Simulation summary

| crystal | case | theory | remark | result |
|---|---|---|---|---|
| polar orthorhombic (Pca21) ZrO₂ with Tm on 12.5% of the cation sites and compensating vacancies on 3.12% of the O sites | at zero stress, single quasirandom Zr₂₈Tm₄O₆₂ supercell without domain walls, tensor axes: 1 long axis, 3 along P (P = 0 in fluorite) | r2SCAN+rVV10 | not checked against measurements | e31 0.10 C m⁻²; e32 -0.98 C m⁻²; e15 0.15 C m⁻²; e24 0.89 C m⁻² |
| Si₂Cl₆ on clean β-Ga₂O₃(010) | molecular adsorbate, areal density 0.73 nm⁻² | r2SCAN+rVV10 | partly dissociated, with a bond stretched by over 18%; the surface is metastable, as it has a lower form; at best metastable, as a reacted form is lower in r2SCAN+rVV10 | energy cost of deforming the surface to its adsorbed geometry 2.56 eV; distortion energy of the adsorbate, E_dist,ads 4.30 eV; interaction energy of the deformed adsorbate and surface -9.93 eV; non-local dispersion part of the adsorption energy -0.86 eV |